Simulation summary

PF3 adsorbed on hydroxylated α-cristobalite SiO2(101) with 4.9 single Si–OH groups per nm², molecular adsorption, coverage 0.61 nm⁻² / r2SCAN+rVV10 / slab deformation energy 0.03 eV / E(adsorbate in adsorbed geometry) − E(relaxed free adsorbate) 0.01 eV / adsorbate-surface interaction energy E_int at the adsorbed geometry -0.37 eV / nonlocal dispersion contribution to the adsorption energy -0.14 eV / ΔE_ZPE on adsorption 0.02 eV / highest adsorbate harmonic frequency 864 cm-1
AlMe2Cl adsorbed on bare amorphous Al2O3, molecular adsorption, coverage 0.90 nm⁻² / r2SCAN+rVV10 (remark: one small patch, and a learned potential made the glass; at best metastable, as a reacted form is lower in r2SCAN+rVV10) / slab deformation energy 0.67 eV / E(adsorbate in adsorbed geometry) − E(relaxed free adsorbate) 0.82 eV / adsorbate-surface interaction energy E_int at the adsorbed geometry -4.33 eV / nonlocal dispersion contribution to the adsorption energy -0.27 eV
NMe3 adsorbed on β-Si3N4(0001) with 6.0 NH2 and 6.0 NH per nm², molecular adsorption, coverage 0.67 nm⁻² / r2SCAN+rVV10 / slab deformation energy 0.02 eV / E(adsorbate in adsorbed geometry) − E(relaxed free adsorbate) 0.00 eV / adsorbate-surface interaction energy E_int at the adsorbed geometry -0.41 eV / nonlocal dispersion contribution to the adsorption energy -0.20 eV
HNEtMe adsorbed on fluorinated monoclinic HfO2(-111), with 18.3 F per nm², molecular adsorption, coverage 0.76 nm⁻² / r2SCAN+rVV10 (remark: the surface is metastable, as it has a lower form; a bond of the surface opens) / slab deformation energy 1.14 eV / E(adsorbate in adsorbed geometry) − E(relaxed free adsorbate) 0.13 eV / adsorbate-surface interaction energy E_int at the adsorbed geometry -2.79 eV / nonlocal dispersion contribution to the adsorption energy -0.23 eV
HI adsorbed on bare Cu(111), coverage 1.14 per nm², intact / r2SCAN+rVV10 (remark: at best metastable, as a reacted form is lower in r2SCAN+rVV10) / slab deformation energy 0.02 eV / E(adsorbate in adsorbed geometry) − E(relaxed free adsorbate) 0.00 eV / adsorbate-surface interaction energy E_int at the adsorbed geometry -0.46 eV / nonlocal dispersion contribution to the adsorption energy -0.23 eV / ΔE_ZPE on adsorption 0.01 eV / highest adsorbate harmonic frequency 2174 cm-1
dicobalt hexacarbonyl tert-butylacetylene adsorbed on Si(110), with one H on each top Si atom, molecular adsorption, coverage 0.60 nm⁻² / r2SCAN+rVV10 / slab deformation energy 0.01 eV / E(adsorbate in adsorbed geometry) − E(relaxed free adsorbate) 0.00 eV / adsorbate-surface interaction energy E_int at the adsorbed geometry -0.67 eV / nonlocal dispersion contribution to the adsorption energy -0.54 eV
CO adsorbate on a clean TiN(100) substrate, molecular adsorption, coverage 0.86 nm⁻² / r2SCAN+rVV10 (remark: the program warned about an electronic state) / slab deformation energy 0.18 eV / E(adsorbate in adsorbed geometry) − E(relaxed free adsorbate) 0.02 eV / adsorbate-surface interaction energy E_int at the adsorbed geometry -1.14 eV / nonlocal dispersion contribution to the adsorption energy -0.13 eV / ΔE_ZPE on adsorption 0.06 eV / highest adsorbate harmonic frequency 2012 cm-1
NH2/(2×2)-O/Ir(111) with a quarter monolayer of fcc-site O, molecular adsorption, coverage 0.98 nm⁻² / r2SCAN+rVV10 / slab deformation energy 0.37 eV / E(adsorbate in adsorbed geometry) − E(relaxed free adsorbate) 0.04 eV / adsorbate-surface interaction energy E_int at the adsorbed geometry -3.18 eV / nonlocal dispersion contribution to the adsorption energy -0.20 eV / ΔE_ZPE on adsorption 0.23 eV / highest adsorbate harmonic frequency 3524 cm-1
iPrOH adsorbed on bare anatase TiO2(101), molecular adsorption, coverage 0.86 nm⁻² / r2SCAN+rVV10 / slab deformation energy 0.23 eV / E(adsorbate in adsorbed geometry) − E(relaxed free adsorbate) 0.04 eV / adsorbate-surface interaction energy E_int at the adsorbed geometry -1.56 eV / nonlocal dispersion contribution to the adsorption energy -0.29 eV
AlMe2(OiPr) adsorbed on bare bixbyite In2O3(111), molecular adsorption, coverage 0.56 nm⁻² / r2SCAN+rVV10 (remark: at best metastable, as a reacted form is lower in r2SCAN+rVV10) / slab deformation energy 0.36 eV / E(adsorbate in adsorbed geometry) − E(relaxed free adsorbate) 1.01 eV / adsorbate-surface interaction energy E_int at the adsorbed geometry -4.64 eV / nonlocal dispersion contribution to the adsorption energy -0.55 eV
MoF6 adsorbed on Mo(110), with half a layer of O in threefold hollows (2×1), coverage 0.89 per nm², intact / r2SCAN+rVV10 (remark: partly dissociated, with a bond stretched by over 18%; at best metastable, as a reacted form is lower in r2SCAN+rVV10; a bond of the surface opens) / slab deformation energy 0.61 eV / E(adsorbate in adsorbed geometry) − E(relaxed free adsorbate) 3.01 eV / adsorbate-surface interaction energy E_int at the adsorbed geometry -5.77 eV / nonlocal dispersion contribution to the adsorption energy -0.48 eV
O2 on the GaN(0001) surface with 3/4 ML OH and 1/4 ML H2O on the top Ga atoms, molecular adsorption, coverage 0.95 nm⁻² / r2SCAN+rVV10 (remark: the slab has an unscreened polarization field; the surface is metastable, as it has a lower form) / slab deformation energy 0.00 eV / E(adsorbate in adsorbed geometry) − E(relaxed free adsorbate) 0.00 eV / adsorbate-surface interaction energy E_int at the adsorbed geometry -0.13 eV / nonlocal dispersion contribution to the adsorption energy -0.08 eV / ΔE_ZPE on adsorption 0.02 eV / highest adsorbate harmonic frequency 1625 cm-1
Cl adsorbed on a freestanding MoS2 monolayer, coverage of 0.72 nm⁻² / r2SCAN+rVV10 / slab deformation energy 0.02 eV / adsorbate-surface interaction energy E_int at the adsorbed geometry -0.87 eV / nonlocal dispersion contribution to the adsorption energy -0.12 eV / ΔE_ZPE on adsorption 0.01 eV / highest adsorbate harmonic frequency 147 cm-1